Simulation summary

Q: What does r2SCAN give for MnP-type IrSi (Pnma, No. 62)?
A: The reflectance at 58.4 nm by TDDFT is 28.0 %, the reflectance at 30.4 nm by TDDFT is 1.19 %, the depth of absorption at 58.4 nm by TDDFT is 7.6 nm and the depth of absorption at 30.4 nm by TDDFT is 18.1 nm.

Task: estimate the r2SCAN result for FeB-type MnB.
Answer: reflectance at 58.4 nm by TDDFT 37.5 %, reflectance at 30.4 nm by TDDFT 1.01 %, depth of absorption at 58.4 nm by TDDFT 6.1 nm and depth of absorption at 30.4 nm by TDDFT 27.9 nm

Q: What does LDA give for intermetallic Os2Rh (Cmcm, No. 63)?
A: The reflectance at 58.4 nm by TDDFT is 35.4 %, the reflectance at 30.4 nm by TDDFT is 1.52 %, the depth of absorption at 58.4 nm by TDDFT is 3.7 nm and the depth of absorption at 30.4 nm by TDDFT is 17.6 nm.

Task: estimate the r2SCAN result for scheelite-type BaWO4 (I41/a, No. 88).
Answer: reflectance at 58.4 nm by TDDFT 7.5 %, reflectance at 30.4 nm by TDDFT 0.67 %, depth of absorption at 58.4 nm by TDDFT 7.8 nm and depth of absorption at 30.4 nm by TDDFT 28.2 nm

Task: estimate the LDA result for Os2Be (I4/mmm).
Answer: reflectance at 58.4 nm by TDDFT 33.9 %, reflectance at 30.4 nm by TDDFT 1.26 %, depth of absorption at 58.4 nm by TDDFT 4.8 nm and depth of absorption at 30.4 nm by TDDFT 22.5 nm

Q: What does r2SCAN give for FeB-type TiB?
A: The reflectance at 58.4 nm by TDDFT is 24.1 %, the reflectance at 30.4 nm by TDDFT is 1.46 %, the depth of absorption at 58.4 nm by TDDFT is 12.4 nm and the depth of absorption at 30.4 nm by TDDFT is 10.0 nm.

Task: estimate the r2SCAN result for KLiAl2S4 (I-4).
Answer: reflectance at 58.4 nm by TDDFT 5.0 %, reflectance at 30.4 nm by TDDFT 0.28 %, depth of absorption at 58.4 nm by TDDFT 19.9 nm, depth of absorption at 30.4 nm by TDDFT 149.2 nm and depth of absorption at 30.4 nm over that at 58.4 nm 7.5

Q: What does LDA give for Cs2NaAlCl6 (Fm-3m)?
A: The reflectance at 58.4 nm by TDDFT is 11.0 %, the reflectance at 30.4 nm by TDDFT is 0.34 %, the depth of absorption at 58.4 nm by TDDFT is 11.4 nm, the depth of absorption at 30.4 nm by TDDFT is 117.1 nm and the depth of absorption at 30.4 nm over that at 58.4 nm is 10.2.

Task: estimate the r2SCAN result for TcAl3B8 (technetium aluminum boride) (Fmmm, No. 69).
Answer: reflectance at 58.4 nm by TDDFT 44.9 %, reflectance at 30.4 nm by TDDFT 0.67 %, depth of absorption at 58.4 nm by TDDFT 8.9 nm and depth of absorption at 30.4 nm by TDDFT 60.5 nm

Q: What does LDA give for Li3AlCl6 (lithium aluminum chloride) (R3, No. 146)?
A: The reflectance at 58.4 nm by TDDFT is 8.7 %, the reflectance at 30.4 nm by TDDFT is 0.30 %, the depth of absorption at 58.4 nm by TDDFT is 12.5 nm, the depth of absorption at 30.4 nm by TDDFT is 368.8 nm and the depth of absorption at 30.4 nm over that at 58.4 nm is 29.5.

Task: estimate the r2SCAN result for Ru2Ir7C (P-6m2).
Answer: reflectance at 58.4 nm by TDDFT 31.9 %, reflectance at 30.4 nm by TDDFT 2.46 %, depth of absorption at 58.4 nm by TDDFT 3.6 nm and depth of absorption at 30.4 nm by TDDFT 14.0 nm